DFT results

r2SCAN on HSE06 geometries run on Si-I, Nb interstitial defect (Nbᵢ), charge 0, spin 1/2, about C3v symmetry, nucleus: Si with 4 Si at 2.31 to 2.40 Å and 1 Nb at 2.52 Å, 2.52 Å from the atom with the most spin (remark: sensitive to the k-mesh; rough, as it's sensitive to the k-mesh; the isotropic part lacks core polarization) finished: Si-29 contact hyperfine constant = 27.6 MHz, ²⁹Si dipolar hyperfine coupling T (A∥ = a_iso + 2T) = -2.09 MHz
DFT-HSE06 run on 4H-SiC, pair made of a substitutional B impurity at the C site and a substitutional F impurity at the C site (B(C)–F(C)), 4H polytype, charge +1, spin 1/2, on the quasi-cubic site of C and the quasi-cubic site of C, about C1 symmetry, nucleus: Si with 4 C at 1.87 to 1.89 Å, 2.91 Å from the atom with the most spin (remark: this charge is never the stable one; the isotropic part lacks core polarization) finished: Si-29 contact hyperfine constant = -31.7 MHz, ²⁹Si dipolar hyperfine coupling T (A∥ = a_iso + 2T) = -1.88 MHz
DFT-HSE06 run on α-quartz SiO2 (P3221), C on O's site next to C on O's site, charge -1, spin 1/2, about C1 symmetry, nucleus: Si with 3 O at 1.62 to 1.64 Å and 1 C at 1.80 Å, 1.8 Å from the atom with the most spin (remark: the isotropic part lacks core polarization) finished: Si-29 contact hyperfine constant = 15.7 MHz, ²⁹Si dipolar hyperfine coupling T (A∥ = a_iso + 2T) = -2.37 MHz
DFT-HSE06 run on β-Si3N4 (P63/m), interstitial O next to interstitial O, charge -1, spin 1/2, about C1 symmetry, nucleus: Si with 4 N at 1.72 to 1.75 Å, 2.65 Å from the atom with the most spin (remark: the isotropic part lacks core polarization) finished: Si-29 contact hyperfine constant = -54.4 MHz, ²⁹Si dipolar hyperfine coupling T (A∥ = a_iso + 2T) = -4.79 MHz